Simulation summary

the reaction Zn(hfac)* → Zn* + hfac* on Ru(0001), hfac: hexafluoroacetylacetonate / harmonic transition-state theory on RPBE//rev-vdW-DF2 (remark: the saddle has no imaginary mode on a rigid slab; an earlier saddle may be higher) / decadic logarithm of the forward rate coefficient in s⁻¹ at 200 °C: 12.1 / decadic logarithm of the forward rate coefficient in s⁻¹ at 300 °C: 12.3 / decadic logarithm of the forward rate coefficient in s⁻¹ at 400 °C: 12.4 / log10 of the reverse rate constant in s⁻¹ at 300 °C, per site at unit coverages: 10.7
elementary step MoN(CO)* + * → MoN* + CO* on Mo(110) / harmonic transition-state theory on rev-vdW-DF2 (remark: this method missed its lab check on barriers; the saddle is mainly another motion than the bond's breaking) / decadic logarithm of the forward rate coefficient in s⁻¹ at 200 °C: 7.3 / decadic logarithm of the forward rate coefficient in s⁻¹ at 300 °C: 8.2 / decadic logarithm of the forward rate coefficient in s⁻¹ at 400 °C: 8.9 / log10 of the reverse rate constant in s⁻¹ at 300 °C, per site at unit coverages: 12.7
dissociation of adsorbed CCHCHO into adsorbed CHCHC and O on Ir(111) / harmonic transition-state theory on r²SCAN+rVV10//rev-vdW-DF2 (remark: the same calculation in rev-vdW-DF2 missed its lab check on barriers) / decadic logarithm of the forward rate coefficient in s⁻¹ at 200 °C: -3.7 / decadic logarithm of the forward rate coefficient in s⁻¹ at 300 °C: -0.8 / decadic logarithm of the forward rate coefficient in s⁻¹ at 400 °C: 1.2 / log10 of the reverse rate constant in s⁻¹ at 300 °C, per site at unit coverages: 0.9
surface reaction CHCHC_ads → CHC_ads + CH_ads on Rh(111) with a N precoverage of 4.0 × 10¹⁴ atoms/cm², simulation cell of 1.01 nm² in the surface plane / harmonic transition-state theory on r²SCAN+rVV10//rev-vdW-DF2 (remark: the same calculation in rev-vdW-DF2 missed its lab check on clean surfaces' barriers; the slab's lower magnetic state isn't used) / decadic logarithm of the forward rate coefficient in s⁻¹ at 200 °C: 0.5 / decadic logarithm of the forward rate coefficient in s⁻¹ at 300 °C: 2.8 / decadic logarithm of the forward rate coefficient in s⁻¹ at 400 °C: 4.4 / log10 of the reverse rate constant in s⁻¹ at 300 °C, per site at unit coverages: 3.5